Formula	Case	Functional	Remark	O 1s BE shift (initial state only) vs. mean O BE of the defect-free film [eV]	O 1s binding energy shift in the initial-state approximation, relative to the same atom without the defect [eV]
amorphous ternary oxide containing indium and gallium in a mole ratio of 2 to 1	O atom (bonded to 4 In; 3.98 Å from the defect) at an O vacancy holding one H (charge +1; as H on metal; the missing O was bonded to 3 In and 1 Ga; nearest metals In at 2.2 Å, In at 2.2 Å, In at 2.2 Å, Ga at 2.3 Å and Ga at 4.0 Å)	DFT-r2SCAN	not checked against measurements; a learned potential made the glass; without the cell's charged background, about 0.2 eV higher per unit of positive charge; with the core hole its sign may differ	0.02	0.10